Simulation summary

RbAgSn₃ (I4mm, #107), element: Sn
functional: r2SCAN+rVV10
range of the isomer shifts of ¹¹⁹Sn's sites: 0.25 mm/s
quadrupole splitting of ¹¹⁹Sn: 1.18 mm/s

ZrSnF₆ (P2/c, #13), element: Sn
functional: r2SCAN meta-GGA
range of the isomer shifts of ¹¹⁹Sn's sites: 0.00 mm/s
quadrupole splitting of ¹¹⁹Sn: 1.01 mm/s

Hf₂SnN MAX phase, element: Sn
functional: r2SCAN meta-GGA
range of the isomer shifts of ¹¹⁹Sn's sites: 0.00 mm/s
quadrupole splitting of ¹¹⁹Sn: 1.94 mm/s

Pt₃Sn₂ (Cmcm, #63), element: Sn
functional: r2SCAN meta-GGA
range of the isomer shifts of ¹¹⁹Sn's sites: 0.16 mm/s
quadrupole splitting of ¹¹⁹Sn: 0.95 mm/s